Calculated properties

Task: estimate the GGA-PBE result for rock-salt LaS (Fm-3m, no. 225).
Answer: c44 23.54 GPa, Poisson's ratio νH in the Hill approximation 0.285, aggregate compressional wave velocity VP 4.915 km/s, vt (polycrystal) 2.693 km/s and Debye temperature from elastic constants 304.1 K
Experiment gives it a Debye temperature of 276 K (NaCl type, calorimetric, from specific heat at helium temperatures).

Task: estimate the DFT-LDA result for niningerite (MgS).
Answer: computed minimum vertical band gap 3.536 eV